- Ti4PdS8 (C2/m), Cl atom occupying a S lattice site (site 1 of 3), site fraction 1/16: r2SCAN+SOC density of states N(E) averaged over approximately E_F ± 0.4 eV 0.414 states/eV per atom
- Sr4Nb3O10 (I4/mmm), Ba substituting for Sr (9-fold site), 1 in 8: r2SCAN-L density of states N(E) averaged over approximately E_F ± 0.4 eV 0.269 states/eV per atom